Formula, Space group, Case, Method, Remark, Result
monoclinic HfO2, -, "Ca_Hf–H_i center, μ_tot(q = +2) = 1 μB, μ_tot(q = +1) = 0 μB", HISS, the same atoms are lower as another defect; such values missed their lab check, "E_em for electron capture at q = +2 (vertical, if radiative) 4.33 eV"
reaction Ti(N(CH3)2)3Cp(g) + 1/2 Si2H6(g) → TiSi(s) + 3 CH3NCH2(g) + 5/2 C2H4(g) + 1/2 H2(g), -, -, optB88-vdW//rev-vdW-DF2, "this method missed its lab check, putting depositions too far uphill", electronic reaction energy ΔE_r 4.23 eV; Gibbs free energy of reaction at 200 °C and 1 bar partial pressure of each gas 0.64 eV; Gibbs free energy of reaction at 300 °C and 1 bar partial pressure of each gas -0.05 eV; Gibbs free energy of reaction at 400 °C and 1 bar partial pressure of each gas -0.74 eV
hydroxylated anatase TiO2(001) with 4.7×10¹⁴ cm⁻² terminal OH groups, -, "reaction O-H* + Ti(C5Me5)(OMe)3 → O-Ti(C5Me5)(OMe)2* + MeOH (first ligand exchange), periodic surface cell, 1.28 nm²", r2SCAN+rVV10, not checked against measurements, "energy of adsorption before reaction, with negative values for bound states -1.38 eV; net reaction energy including product desorption, from separated reactants to separated products -0.53 eV; energy of reaction from isolated reactants to isolated products, at the best site identified -1.02 eV; E_rxn with the gaseous product still adsorbed, relative to the separated reactants -1.17 eV; ΔE_des of the gaseous product 0.64 eV"
tellurobismuthite (Bi2Te3), -, point defect Pd_Bi, DD-RSH-CAM, a charge may not be stable; this method missed its lab check on levels, ZPL of the conduction-band-to-defect transition (initial charge state 0) 0.46 eV
otherwise adsorbate-free GaP(001)-2×4 with cation–anion mixed dimers, -, "reaction C2H5* + H* → C2H6(g) (recombinative desorption) at the two atoms of one dimer (Ga-C2H5 and P-H), slab area 2.36 nm² per cell", HSE06-D3(BJ)//r2SCAN+rVV10, r2SCAN+rVV10 missed its lab check on barriers; a higher saddle may lie on the way; the surface rearranged as it relaxed, activation energy 1.61 eV; transition-state energy relative to the adsorbed products 1.63 eV
RuAl, Pm-3m, "vacancy-assisted antimony migration, substitutional on the Al site, paired with an Al vacancy, chemical potentials limited by the elemental phases or spontaneous vacancy formation, competing compounds neglected", PBEsol on r2SCAN geometries, the same calculation in r2SCAN missed its lab check; a structure wasn't relaxed in its final electronic state; the vacancy wasn't relaxed in its final electronic state; diffusion in real samples may be far faster, activation energy for diffusion including vacancy formation in the ruthenium-rich limit 5.69 eV; activation energy for diffusion including vacancy formation in the aluminum-rich limit 6.94 eV
hydroxylated (0001) surface of wurtzite ZnO with 5.6 bridging OH groups per nm², -, "surface O atom (bonded to 2 H and Zn; donating an H bond to O; 0.6 Å above the adsorbate-free surface's top heavy atom) beside reacted TaCl5 (split into Cl4Ta (on O and Zn) and Cl (on Zn)), adsorption density 0.92 nm⁻²", HSE06 ΔSCF on r2SCAN+rVV10 geometries, "its lab check passed, but had no case like this; the slab has an unscreened polarization field; the slab's own field lowers the top's lines by roughly 0.2 eV against the substrate's; other products may be lower", "O 1s binding energy (referenced to the vacuum level of the adsorbate-free surface, calibrated to one measured line) 536.86 eV; O 1s chemical shift referenced to the substrate's own O 1s line 3.74 eV"
bare GaN(10-10) surface, -, "C atom (bonded to O and W, and to N of the surface) of intact adsorbed W(CO)6, adsorption density 1.01 nm⁻²", r2SCAN on r2SCAN+rVV10 geometries, "at best metastable, as a reacted form is lower; less sure, as electrons probably drifted into a level that the hole pulls down", "final-state partial charge on C from Bader analysis, including the charge of the core hole 0.11 e; adsorbate's uptake of Bader electrons in response to core ionisation (overstates the charge transfer) 0.93"